- MnNiSi [P-62m, No. 189]: DFT (r2SCAN) energy of the FM state above the lowest magnetic order (collinear or noncollinear) 0.0 meV per magnetic atom
- GdGa2 [P6/mmm, No. 191]: DFT (r2SCAN) energy of the FM state above the lowest magnetic order (collinear or noncollinear) 9 meV per magnetic atom